Compound, Symmetry, Case, Functional, Remark, Result
BaYPt4, F-43m, -, WC, -, N(E) within ~0.2 eV of EF 0.696 states/eV per atom
Mo2Al3, I4/mmm, -, WC, -, N(E) within ~0.2 eV of EF 0.518 states/eV per atom
Ga2 La1 Ni4 Y1, "P-6m2, no. 187", -, GGA-PBEsol, -, N(E) within ~0.2 eV of EF 0.622 states/eV per atom; arithmetic mean of the Voigt and Reuss shear moduli 37.98 GPa; aggregate Young's modulus Y (VRH) 100.5 GPa; second-order elastic constant C11 191.1 GPa; second-order elastic constant C12 88.00 GPa; second-order elastic constant C13 57.70 GPa
Te4 Ti1 Zr1, "P2/m, no. 10", "(100) biaxial strain, ε∥ = +2.4%, ε⊥ = 0", rev-vdW-DF2, "doubtful: the average over energy may be far from the value at the Fermi level itself, and can even change the other way", N(E) within ~0.2 eV of EF 0.384 states/eV per atom
C1 Cr1 Fe2 Sn1, "P4/mmm, no. 123", -1% equibiaxial strain in (001), r2SCAN+SOC, -, N(E) within ~0.2 eV of EF 0.652 states/eV per atom; largest local spin magnetic moment μ_spin 1.714 μB; maximum absolute local orbital moment 0.028 μB
HfTa2S2Se4, P3m1, "+4.5% biaxial strain in the (0001) plane, other dimensions held", TASK, -, N(E) within ~0.2 eV of EF 0.593 states/eV per atom
PbTe3, P4/nmm, -, MS2, -, N(E) within ~0.2 eV of EF 0.491 states/eV per atom
Nb2 Ni1 Se6, "C2/m, no. 12", -, r²SCAN, -, N(E) within ~0.2 eV of EF 0.194 states/eV per atom